{"formula": "HfTa₂AlB₄", "sg": "P6₃/mmc, no. 194", "case": "(10-16) surface", "xc": "r2SCAN meta-GGA", "work function [eV]": 4.35}
{"formula": "Ge₂ON₂", "sg": "Imm2, no. 44", "case": "(010) surface", "xc": "r2SCAN+rVV10", "ionization potential [eV]": 6.90}
{"formula": "Ti₆Ru₇Al", "sg": "R-3, no. 148", "case": "(01-12) surface", "xc": "r2SCAN meta-GGA", "surface energy [J/m2]": 3.10}
{"formula": "LaBiOS₂", "sg": "R-3m, no. 166", "xc": "G₀W₀@r2SCAN (with r2SCAN's spin-orbit coupling added)", "theoretical least direct gap by G0W0 with spin-orbit coupling [eV]": 1.47, "theoretical excess of the least direct gap over the band gap by G0W0 with spin-orbit coupling [eV]": 0.00}
{"formula": "Li₂Ca₂MgSn₂Te₆", "sg": "R-3m, no. 166", "case": "H in an interstitial position (Hᵢ)", "xc": "r2SCAN, against HSE06's band edges", "defect's donor level, below the conduction-band bottom [eV]": 1.04, "defect's acceptor level, above the valence-band top [eV]": 0.26, "defect's deepest level, from the nearer band edge [eV]": 0.26, "formation energy of interstitial H⁺ at the valence-band top [eV]": 1.61}
{"formula": "LaLuI₆", "sg": "R3, no. 146", "xc": "an estimate of Ce³⁺'s light (r2SCAN+U ΔSCF and a learned potential's force constants, scaled to measurement)", "estimated energy of Ce³⁺'s 5d-4f emission [eV]": 3.05}
{"formula": "ordered Cd₀.₅Zn₀.₅Te₀.₇₅Se₀.₂₅", "sg": "C2, no. 5", "xc": "r2SCAN+rVV10", "volume [Å³/atom]": 29.6}
{"formula": "Bi2CrO4(SeO4)2", "sg": "C2/c", "case": "(011) surface", "xc": "HSE06, as a correction to r2SCAN+rVV10", "remark": "the crystal distorts in a learned potential", "ionisation energy by HSE06 [eV]": 8.23, "electron affinity by HSE06 at the most stable face [eV]": 4.53}
{"formula": "Ba₂CaB₂N₄", "sg": "Cmmm, no. 65", "xc": "HSE06 hybrid DFT", "theoretical band gap [eV]": 2.81}
{"formula": "Co₃NiGe₄", "sg": "Pm, no. 6", "xc": "r2SCAN meta-GGA", "shear modulus [GPa]": 90, "Young's modulus [GPa]": 226}
{"formula": "Ag₁₅Cd₄O₂₀", "sg": "R3c, no. 161", "case": "(10-11) surface", "xc": "r2SCAN meta-GGA", "surface energy [J/m2]": 0.81}
{"formula": "Ga₈SbBr₈Cl₇", "sg": "C2, no. 5", "xc": "rev-vdW-DF2", "volume [Å³/atom]": 30.6}
{"formula": "ordered AlSb₀.₅As₀.₅", "sg": "Pmc2₁, no. 26", "xc": "r2SCAN+rVV10", "magnetic moment [μB/atom]": 0.00}
{"formula": "Ag₂GaTe₃", "sg": "Imm2, no. 44", "case": "(100) surface, slab: large", "xc": "BEEF-vdW, on RPBE's structures", "adsorption energy of COOH by BEEF-vdW [eV]": -0.27, "adsorption energy of HCOO by BEEF-vdW [eV]": -0.48, "adsorption energy of COOH less that of HCOO by BEEF-vdW [eV]": 0.21}
{"formula": "Pt2ZrAl", "sg": "P63/mmc", "case": "(10-12) surface", "xc": "r2SCAN meta-GGA", "work function [eV]": 4.16}
{"formula": "Ba₂HfRuSiO₃", "sg": "P4/nmm, no. 129", "xc": "r2SCAN meta-GGA", "formation energy [eV/atom]": -2.42}
{"formula": "MgAl₃", "sg": "P6₃/mmc, no. 194", "xc": "r2SCAN meta-GGA", "volume [Å³/atom]": 17.3}
{"formula": "TbCoSi₃", "sg": "I4mm, no. 107", "case": "(100) surface, ISPIN = 1", "xc": "r2SCAN meta-GGA", "work function [eV]": 4.17}
{"formula": "AuInTe2", "sg": "I-42d", "case": "compare: mixture", "xc": "RPBE against the same mixture relaxed again", "energy in RPBE above the mixture of its competing phases [meV per atom]": -14}
{"formula": "CsLaRu₄As₄", "sg": "P4/mmm, no. 123", "xc": "DFT (PBEsol)", "density [g/cm³]": 7.67, "energy above competing phases [meV/atom]": -5, "states at Fermi level [per eV per atom]": 0.42}
{"formula": "FeTaO4", "sg": "Pmma", "xc": "r2SCAN+U", "formation energy [eV/atom]": -2.51}
{"formula": "PdGaF₇", "sg": "Cmcm, no. 63", "xc": "r2SCAN+rVV10", "bulk modulus [GPa]": 40}
{"formula": "Ca₆PtGa₂", "sg": "P-62m, no. 189", "case": "(21-30) surface", "xc": "r2SCAN meta-GGA", "surface energy [J/m2]": 0.63}
{"formula": "AcRu₂Ge₂", "sg": "I4/mmm, no. 139", "case": "(105) surface", "xc": "DFT (PBEsol)", "work function [eV]": 3.47}